{"formula": "Fe₃Co₄ intermetallic", "case": "slab model of the (001) surface, roughly 10 Å in thickness, corresponding to a {100} face of the cubic parent", "xc": "DFT (PBEsol)", "density of states within about 0.2 eV of the Fermi level [states/eV per atom]": 0.533, "spin polarisation near the Fermi level [%]": -42.05, "largest spin moment on one atom [μB]": 2.659}
{"formula": "HfVS2Se2", "sg": "Cm", "case": "sheet, 1 layer", "xc": "PBEsol+SOC", "density of states within about 0.2 eV of the Fermi level [states/eV per atom]": 0.497, "largest spin moment on one atom [μB]": 1.164, "largest orbital moment on one atom, in size [μB]": 0.023}